Computed values

With mBEEF, we obtain for Hf4MoN3 [P63/mmc, #194] an E_form of -1.30 eV/atom.

Calculations on In4Bi2SeS [I-4m2, #119] with DFT (r2SCAN) yield a DOS near E_F (about ±0.2 eV) of 0.282 states/eV per atom.

With hybrid DFT (HSE06), we obtain for Ga2S2Te [I41md, #109] (under biaxial strain of -2% in the (110) plane) a computed bandgap energy of 3.01 eV.

Calculations on Ba5V5O14 [P-3m1] (+1.5% biaxial strain in the (0001) plane, other dimensions held) with DFT (r2SCAN) yield a mean nearest-neighbour distance of 2.045 Å, a shortest O–X distance (X in the first shell) of 1.700 Å and a largest O–ligand distance in the first coordination shell of 2.016 Å.

With RPA@r²SCAN, we obtain for OF2 [Pnma, #62] an E_form of 0.06 eV/atom.

Calculations on Sn4PtS10 [C2/m, #12] with evGW@r²SCAN yield a computed lowest direct bandgap of 2.670 eV.

With DFT (PBEsol), we obtain for InS [Pnnm] (-1.5% uniaxial strain along [100]) (remark: doubtful: it relaxed to a cell whose proportions differ from the given one's by over 8%) an electron effective mass m* of 0.23 m_e. Experiment gives unstrained InS (orthorhombic, Pnnm) an electron mass of 0.4 m_e.

Calculations on Co2Ga2Se5 [P-3m1, #164] (at 3 GPa) with optB88-vdW yield an electron spin polarization in an energy window around E_F of 58.55 % and a highest spin magnetic moment among all atomic sites of 0.985 Bohr magnetons.

Calculations on Ti4MoRh3 [P4/mmm, #123] with PET-OMat-S (machine-learned potential) yield a bulk modulus B of 177 GPa.

Calculations on Hg2Cd4S3Se3 [P3m1] (-0.8% biaxial strain in the (0001) plane) with Stillinger-Weber (force field) yield a V/N of 26.0 Å^3/atom.

Calculations on SrTaH7 [P21/m, #11] (at 12 GPa) with LMBJ (remark: doubtful) yield an electron effective mass m* of 2.04 m_e.

With GAM, we obtain for L12 Mn3Ge [Pm-3m, #221] (under biaxial strain of +1.6% in the (111) plane) a V/N of 15.4 Å^3/atom.